DFT results

DFT-HSE06 predicts that a Hf substitutional on Al next to a Si substitutional on Al in θ-aluminum(III) oxide (charge +1, spin 1/2, on the Al site with 4 O at a mean 1.77 Å and the Al site with 6 O at a mean 1.93 Å, about Cs symmetry, nucleus: Al with 6 O at 1.84 to 2.01 Å, 4.38 Å from the atom with the most spin) (remark: this charge is never the stable one) has a net spin on the atom (in its Voronoi cell) of 0.007 electrons, a net s spin on the atom (in its PAW sphere) of 0.003 electrons, a net p spin on the atom (in its PAW sphere) of 0.003 electrons and a net d spin on the atom (in its PAW sphere) of 0.001 electrons.
DFT-HSE06 predicts that Ni on Si's site near the interface of pseudomorphic Si0.75Ge0.25 on Si(001) (2.1 Å deep in Si0.75Ge0.25, measured from interface 1, 4-fold coordinated by Si) (remark: one site in one model; this method missed its lab check) has an isotropic Ni-61 hyperfine coupling of the atom with the most spin (charge state -2) of 18.2 MHz.
B3LYP-D4/C-PCM predicts that the aqueous cleavage of the Nb-N bond of NbO(OH)2-NHNbO(OH)2 (a cluster model of the oxidised surface of a nitride of Nb) by acid hydrolysis with H3O⁺ (3 further explicit waters, etchant at 1 mol/L, hydrolysis) (remark: this method missed its lab check; the metal has fewer neighbors than in many solids, so may react far more easily than its film; the metal may hold too few waters; ωB97M-V's barriers on metals are below measured ones; forms with a further bridge, which can be much lower, were left out) has a Gibbs energy rise at 25 °C (between the two points that set ωB97M-V's barrier) of 17.6 kJ/mol.
DFT-r2SCAN predicts that an O atom (bonded to 3 Ga; 3.86 Å from the defect) at interstitial H (charge +1; as a hydroxyl; nearest metals Ga at 2.3 Å, Ga at 2.6 Å, Ga at 2.7 Å, Ga at 2.7 Å and Ga at 2.9 Å) in am-Ga2O3 (remark: such values missed their lab check; a learned potential made the glass) has a quadrupole coupling C_Q of ¹⁷O of 4.93 MHz and a field-gradient asymmetry η of 0.45.
ωB97M-V//r²SCAN+rVV10 gives InMe3 adsorbed on hydroxylated MgO(111), with 13.1 bridging OH per nm² (adsorbed without dissociation, 1.09/nm²) (remark: not checked against measurements) an adsorption energy (negative if bound) of -1.16 eV.
r²SCAN+rVV10 gives a free-standing HfO2 slab (parent phase: polar orthorhombic Pca21, orientation: (101), cation layers: 8) (polar along c, each face carrying 1 × 2 Cl in place of 1 O per 36 Å²) (remark: not checked against measurements; it may have no barrier to the lower form; only metastable) a change from the bulk in the spacing between cation layers 7 and 8 (counted from the polarization's positive face) of -7.3 %.
DFT-PBEsol gives the band of the Si-H stretch of SiH bonded to Ge and two Si (one mode per cell) at the reacting site before the step H* + H* → H2(g) (at the two atoms of one dimer (Si-H and Si-H)) on otherwise clean Si0.75Ge0.25(001)-2×1 (in-plane cell area of 2.4 nm²) a mean length of the stretching bonds of 1.507 Å.
DFT-r2SCAN predicts that interstitial Pd in disilicon dinitride oxide (Si2N2O) in Cmc2_1 (most stable configuration on the diffusion path) (remark: a rival form or path lies close; not checked against measurements) has a relaxation volume (charge +1, Fermi level at the valence band top) of 0.7 Å³ and a relaxation volume (charge +1, Fermi level at the conduction band bottom) of 11.4 Å³.
RPBE on r²SCAN+rVV10 geometries predicts that a wurtzite Al0.67Sc0.33N(0001) thin-film capacitor with its top and bottom Mo(110) electrodes shorted together (8 cation planes thick, ordered alloy with zigzag chains of the rarer cation, bcc Mo strained to fit the film, abrupt single-domain model, with Nb in place of the metal of the electrode's first plane at its top interface, polarized toward the top interface) (remark: not checked against measurements) has an out-of-plane electric field in the film (negative if it opposes the polarization) of 1.7 MV/cm.
DD-r²SCAN + one-dimensional multiphonon theory with HSE06 coupling predicts that a N substitutional on O next to a Sn substitutional on In in indium gallium zinc oxide (InGaZnO4) in P2/m (In and O sites in an ordered cation arrangement, the In site with 6 O neighbours (mean distance 2.19 Å), the O site with 3 In + 1 Zn (mean distance 2.12 Å), net moment of 2 μB in charge state +2 and 1 μB in charge state +1, taking the metastable configuration of charge state +1) (remark: one charge is never the lowest (negative U); the pair isn't bound at some charges; from an extrapolated curve; other routes probably dominate; depends on where the coupling is taken; such values missed their lab check badly, and real capture can be far faster) has a direct multiphonon capture cross-section at 300 K (electron capture at charge +2) of 1.2e-22 cm².
DFT-r2SCAN predicts that an O atom (bonded to 2 In and 1 Ga; 3.95 Å from the defect) at an O vacancy with one H 2.5 Å away (charge -1; as H on metal; the missing O was bonded to 3 In and 1 Zn; the metals nearest to the vacant site are In at 1.6 Å, In at 1.8 Å, Zn at 2.7 Å, In at 2.7 Å and In at 3.3 Å) in amorphous In-Ga-Zn oxide (In:Ga:Zn = 5:1:3) (remark: not checked against measurements; a learned potential made the glass; metals trap two of the electrons, and in HSE06 such forms are almost never as stable as charge +1; without the cell's charged background, about 0.2 eV higher per unit of positive charge; with the core hole its sign may differ) has an initial-state O 1s binding-energy shift (relative to its element's mean in the defect-free film) of 0.11 eV and an initial-state O 1s binding-energy shift (relative to the same atom without the defect) of -0.11 eV.
r²SCAN + harmonic transition-state theory gives S hopping between interstitial positions in iridium(IV) oxide (IrO2) in P4_2/mnm (S on the O site with that atom kicked out in the ground state, along the fastest diffusion direction, [001], at 1 bar S2, assuming a dilute solution and no compound formation) (remark: not checked against measurements) a log10 of the permeability in atoms/(m s) (100 °C) of -52.8, a log10 of the permeability in atoms/(m s) (400 °C) of -21.6 and a log10 of the permeability in atoms/(m s) (800 °C) of -7.1.
LDA on rescaled PBEsol geometries gives a kink in the [001]-directed step bounding the (110) terrace of wolfram (W) in Im-3m (from the unreconstructed (14 7 -1) vicinal surface, kink spacing 11.0 Å, terrace width 6.7 Å) (remark: the same calculation in r2SCAN+rVV10 missed its lab check; not converged with the slab's thickness or the k-mesh; negative in at least one functional, perhaps from numerical error or the kinks' interaction) a kink formation energy of 26 meV.
LAK on r²SCAN geometries predicts that an O atom (neighbours Ga at 1.83 Å (which has 4 O), Ga at 1.86 Å (3 O), Ga at 2.07 Å (5 O); 3.28 Å from the defect) at an O vacancy holding one H (charge 0; as H on metal; the missing O was bonded to 2 In and 1 Ga; nearest metals Ga at 2.0 Å, In at 2.0 Å, In at 2.1 Å, In at 3.7 Å and Ga at 3.7 Å) in amorphous InGaO_x (In/Ga = 1/1) (remark: a learned potential made the glass; it may ionize in a larger cell; this form is never the stable one in HSE06) has a net s spin on the atom (in its PAW sphere) of 0.011 electrons and a net p spin on the atom (in its PAW sphere) of 0.058 electrons.
rev-vdW-DF2//r²SCAN+rVV10 gives the reaction LaCl3* + NH3(g) → LaCl3(NH3)* at a top La atom (originally bonded to 6 O) on hexagonal La2O3(0001) with no adsorbed species (surface area of 1.20 nm² per cell) (remark: not checked against measurements; a state may be metastable; the last uptake includes an O atom's return to its site) a reaction energy of the ligand's uptake of -0.51 eV.
HISS + one-dimensional multiphonon theory with HSE06 coupling predicts that a Ru substitutional on In in indium monophosphide (InP) (N↑ − N↓ equivalent to 0 μB at q = +1 and 1 μB at q = 0) (remark: from an extrapolated curve; other routes probably dominate; such values missed their lab check badly, and real capture can be far faster) has a direct multiphonon capture cross-section at 300 K (electron capture at charge +1) of 1.5e-21 cm².